{"formula": "Mg3RhGa2", "sg": "Immm", "xc": "DFT-PBEsol", "remark": "without LO-TO splitting", "maximum zone-center phonon frequency (no LO-TO splitting) [cm-1]": 300}
{"formula": "tetragonal NiCuTe", "sg": "P4/nmm, tetragonal", "xc": "DFT-PBEsol", "remark": "without LO-TO splitting", "maximum zone-center phonon frequency (no LO-TO splitting) [cm-1]": 208}
{"formula": "orthorhombic CaIrGaSn", "sg": "Cmc2_1, orthorhombic", "xc": "DFT-PBEsol", "remark": "without LO-TO splitting", "maximum zone-center phonon frequency (no LO-TO splitting) [cm-1]": 218}
{"formula": "tetragonal Zr8Au", "sg": "I4/mmm, tetragonal", "xc": "EAM (force field)", "remark": "without LO-TO splitting", "maximum zone-center phonon frequency (no LO-TO splitting) [cm-1]": 168}
{"formula": "tetragonal CoAg3Zn4", "sg": "P4/mmm, tetragonal", "xc": "DFT-PBEsol", "remark": "without LO-TO splitting", "maximum zone-center phonon frequency (no LO-TO splitting) [cm-1]": 246}
{"formula": "rhombohedral Ni3AuSn6", "sg": "R-3m, rhombohedral", "xc": "DFT-PBEsol", "remark": "without LO-TO splitting", "maximum zone-center phonon frequency (no LO-TO splitting) [cm-1]": 205}
{"formula": "tetragonal MnGa3", "sg": "P4_2/mnm, tetragonal", "xc": "DFT-r2SCAN", "remark": "without LO-TO splitting", "maximum zone-center phonon frequency (no LO-TO splitting) [cm-1]": 349}
{"formula": "monoclinic MgAgF4", "sg": "P2_1/c, monoclinic", "xc": "SevenNet-0 (machine-learned potential)", "remark": "without LO-TO splitting", "maximum zone-center phonon frequency (no LO-TO splitting) [cm-1]": 432}
{"formula": "rhombohedral IrCu3", "sg": "R-3m, rhombohedral", "xc": "MACE-MPA-0 (machine-learned potential)", "remark": "without LO-TO splitting", "maximum zone-center phonon frequency (no LO-TO splitting) [cm-1]": 227}
{"formula": "tetragonal CoAuSn4", "sg": "P4/mmm, tetragonal", "xc": "DFT-PBEsol", "remark": "without LO-TO splitting", "maximum zone-center phonon frequency (no LO-TO splitting) [cm-1]": 174}
{"formula": "tetragonal Cr3Rh4", "sg": "I4/mmm, tetragonal", "xc": "PET-OMat-S (machine-learned potential)", "remark": "without LO-TO splitting", "maximum zone-center phonon frequency (no LO-TO splitting) [cm-1]": 303}
{"formula": "cubic TiPdCuIn", "sg": "F-43m, cubic", "xc": "MACE-MPA-0 (machine-learned potential)", "remark": "without LO-TO splitting", "maximum zone-center phonon frequency (no LO-TO splitting) [cm-1]": 170}